First-principles data

SevenNet-0 (machine-learned potential) gives the (010) surface plane of Si2P2S (space group Cmc21) (12.5 Å thick film) a surface formation energy of 0.5 J/m^2.

GGA-PBE gives the (010) surface of SnSi3CGe3 (space group Cm) (3.8 Å film) (remark: doubtful: it includes the strain energy of another functional's geometry) a surface formation energy of 0.7 J/m^2.